At the HSE06 hybrid DFT level, interstitial H near the amorphous Al2O3/β-Ga2O3(-201) interface (0.2 Å into the β-Ga2O3 from interface 1, bonded to 1 O at charge +1, bonded to 3 Al at charge -1) (remark: one site in one model; shallow levels aren't counted; includes a wider rearrangement of the stack) shows a stable charge across the gap of β-Ga2O3 of 1 e.